Calculated properties

two-dimensional WSe2 monolayer, one impact of a neutral 15 eV Ar atom, incident along the normal, aimed at a point 0.1 Å from the highest atom, which is Se, on a line that passes 0.10 Å from Se at the top and 1.81 Å from W 1.7 Å below the top, slab at 0 K, at the moment of the greatest force on the projectile | r²SCAN (remark: not checked against measurements; one trajectory, not a mean) | PE vs. resting slab + distant projectile 10.45 eV
β-Si3N4(0001) carrying 6.0 NH2 and 6.0 NH per nm² and 2.7 nm⁻² of added HCl, one impact of a neutral 25 eV Ar atom, incident along the normal, aimed at a point 0.1 Å from the highest Si atom, on a line that passes 1.66 Å from H 4.3 Å above the top and 1.73 Å from N 3.3 Å above the top, slab at 0 K, at the moment of the greatest force on the projectile | r2SCAN+rVV10 on r2SCAN geometries (remark: not checked against measurements; one trajectory, not a mean) | PE vs. resting slab + distant projectile 8.01 eV
low-quartz SiO2(0001) with 9.7 geminal silanols per square nanometre, in which 9.7 OH per square nanometre have been exchanged for Cl, one impact of a neutral 25 eV Ar atom, incident along the normal, on a line that passes 1.93 Å from Cl 0.7 Å above the top and 0.54 Å from O 1.4 Å below the top, slab at 0 K, at the moment of the greatest force on the projectile | RPBE on r2SCAN geometries (remark: not checked against measurements; one trajectory, not a mean) | PE vs. resting slab + distant projectile 11.61 eV
fluorinated m-HfO2(-111) holding 18.3 F/nm², after 4.6/nm² exchanges of O for 2 F, one impact of a neutral 25 eV Ar atom, incident along the normal, aimed at a point 0.1 Å from the highest Hf atom, on a line that passes 1.35 Å from F 1.2 Å above the top and 1.67 Å from F 1.0 Å above the top, slab at 0 K, at the moment of the greatest force on the projectile | r2SCAN+rVV10 on r2SCAN geometries (remark: not checked against measurements; one trajectory, not a mean) | PE vs. resting slab + distant projectile 15.22 eV
clean Si0.5Ge0.5(100)-p(2×2) surface with buckled dimers, one impact of a neutral 50 eV Ar atom, incident along the normal, aimed at a point 0.1 Å from the highest Si atom, on a line that passes 0.10 Å from Si 0.9 Å below the top and 1.97 Å from Ge 3.1 Å below the top, slab at 0 K, at the moment of the greatest force on the projectile | r2SCAN+rVV10 on r2SCAN geometries (remark: not checked against measurements; one trajectory, not a mean) | PE vs. resting slab + distant projectile 23.28 eV
monolayer of WS2, one impact of a neutral 5 eV Cl atom, incident along the normal, on a line that passes 0.49 Å from S at the top and 1.42 Å from W 1.6 Å below the top, slab at 0 K, at the moment of the greatest force on the projectile | r2SCAN+rVV10 on r2SCAN geometries (remark: not checked against measurements; one trajectory, not a mean) | PE vs. resting slab + distant projectile 2.24 eV
initially bare Si(100), with buckled dimers (p(2×2)), after adding 13.5 F per nm², one impact of a neutral 25 eV Ne atom, incident along the normal, aimed at a point 0.1 Å from the highest Si atom, on a line that passes 1.30 Å from F 0.8 Å above the top and 1.50 Å from F 0.6 Å above the top, slab at 0 K, at the moment of the greatest force on the projectile | PBEsol on r2SCAN geometries (remark: not checked against measurements; one trajectory, not a mean) | PE vs. resting slab + distant projectile 15.11 eV